First-principles data

NbCl5 adsorbed on bare C54-TiSi2(001), coverage 0.64 per nm², intact / r²SCAN+rVV10 (remark: the thin slab distorts; the surface is metastable, as it has a lower form) / shortest interfacial Nb-Ti bond, adsorbate Nb to substrate Ti 3.14 angstrom / shortest interfacial Cl-Ti bond, adsorbate Cl to substrate Ti 2.37 angstrom / shortest interfacial Nb-Si bond, adsorbate Nb to substrate Si 2.55 angstrom / largest change in Nb-Cl bond length on adsorption 0.386 angstrom